formula  method  remark  result
TaNi2(110) deposited on Co2MnSi(111)  r2SCAN+rVV10  -  ideal work of separation 4.19 J m-2; shortest film–substrate distance 2.31 Å; work function difference (film minus the substrate) -0.36 eV
Pd(111) on IrO2(101) (rutile structure)  r2SCAN+rVV10  -  ideal work of separation 2.33 J m-2; W_adh (upper limit 2 × metal surface energy) 2.33 J m-2; Young–Dupré contact angle 76 °; film–substrate separation 1.72 Å
interface between Au(111) and lithiophosphate-type Li3PO4(110)  r2SCAN+rVV10  this method failed a lab check: a work of adhesion's change between two substrates  ideal work of separation 0.43 J m-2; W_adh (upper limit 2 × metal surface energy) 0.43 J m-2; Young–Dupré contact angle 130 °
AlInAs2(112) [zincblende (110)] deposited on Ga7Te10(01-12)  r2SCAN+rVV10  -  ideal work of separation 0.63 J m-2; shortest film–substrate distance 2.40 Å; dipole potential step across the interface -0.07 eV
Ba2In2O5(100) deposited on CaBr2(010)  r2SCAN+rVV10  -  ideal work of separation 1.17 J m-2; shortest film–substrate distance 2.15 Å; dipole potential step across the interface -1.40 eV
hexagonal MoS2(0001) deposited on AlSb(111)B  r2SCAN+rVV10  -  ideal work of separation 0.35 J m-2; shortest film–substrate distance 2.42 Å; dipole potential step across the interface 0.25 eV
Ag3Sn(001) deposited on BaSiF6(11-20)  r2SCAN+rVV10  this method failed a lab check: work of separation  ideal work of separation 0.38 J m-2
Fm-3m Co2MnSi(111) on Cmcm Pd3Te2(110)  r2SCAN+rVV10  -  ideal work of separation 3.24 J m-2; shortest film–substrate distance 2.55 Å; work function difference (film minus the substrate) -0.88 eV
PtIn2(110) deposited on TiO2(110) (P4_2/mnm)  r2SCAN+rVV10  this method failed a lab check: work of separation  ideal work of separation 0.92 J m-2
NiSi2(111) deposited on Pd(111)  r2SCAN+rVV10  -  ideal work of separation 4.11 J m-2; shortest film–substrate distance 2.22 Å; work function difference (film minus the substrate) -0.74 eV
bilayer CdI2  r2SCAN+rVV10  -  W_sep 0.193 J m-2; tangential interface stiffness (Kt) 8.2 GPa/nm; interlayer gap d_gap (nucleus to nucleus) 3.475 Å
NiSi3P4(102) deposited on tetragonal GeO2(100)  r2SCAN+rVV10  -  ideal work of separation 0.76 J m-2; shortest film–substrate distance 1.68 Å; dipole potential step across the interface -0.61 eV
Fm-3m HoS(100) on Cmc21 Ag5SbS4(010)  r2SCAN+rVV10  this method failed a lab check: work of separation  ideal work of separation 0.93 J m-2
Pnnm CuSe2(001) on P21/c Pt5Se4(001)  r2SCAN+rVV10  -  ideal work of separation 0.74 J m-2; shortest film–substrate distance 2.52 Å; work function difference (film minus the substrate) -0.13 eV
ZrAl3(001) deposited on LaSeF(10-10)  r2SCAN+rVV10  this method failed a lab check: work of separation  ideal work of separation 0.58 J m-2
β-W(111) deposited on Ho(0001)  r2SCAN+rVV10  -  ideal work of separation 4.21 J m-2; shortest film–substrate distance 2.95 Å; work function difference (film minus the substrate) 1.11 eV
Ba3MgNb2O9(11-20) deposited on InP(110)  r2SCAN+rVV10  -  ideal work of separation 0.97 J m-2; shortest film–substrate distance 2.18 Å; dipole potential step across the interface -1.31 eV
Co2FeAl(111) deposited on TaNi2(110)  r2SCAN+rVV10  -  ideal work of separation 4.24 J m-2; shortest film–substrate distance 2.26 Å; work function difference (film minus the substrate) -0.95 eV
P-6m2 WN(0001) on Pnma SrCO3(100)  r2SCAN+rVV10  this method failed a lab check: work of separation  ideal work of separation 1.44 J m-2
ZrN(100) deposited on RbHoS2(10-11)  r2SCAN+rVV10  this method failed a lab check: work of separation  ideal work of separation 0.49 J m-2
Al3Sc(111) on TaC(001) (rock salt structure)  r2SCAN+rVV10  -  ideal work of separation 1.92 J m-2; W_adh (upper limit 2 × metal surface energy) 1.92 J m-2; Young–Dupré contact angle 74 °; film–substrate separation 2.31 Å
Fd-3m La2Zr2O7(110) on F-43m GaN(110)  r2SCAN+rVV10  -  ideal work of separation 1.01 J m-2; shortest film–substrate distance 1.89 Å; dipole potential step across the interface -1.27 eV
MgS(100) deposited on SrMoO4(001)  r2SCAN+rVV10  -  ideal work of separation 1.11 J m-2; shortest film–substrate distance 2.06 Å; dipole potential step across the interface 0.53 eV
cubic CdS(110) deposited on K2Pt(110)  r2SCAN+rVV10  -  ideal work of separation 0.76 J m-2; shortest film–substrate distance 2.62 Å; dipole potential step across the interface 1.76 eV